Computed values

When Mn2Ga3 (P-3m1) (-3.6% biaxial strain in the (0001) plane) is calculated with PBEsol, the lattice constant a is 3.945 Å, the lattice constant c is 4.997 Å, the density is 7.867 g/cm³, the mean distance to the nearest neighbour is 2.403 Å, the shortest distance from Ga to its first shell of neighbours is 2.352 Å and the longest distance from Ga to its first shell of neighbours is 2.961 Å.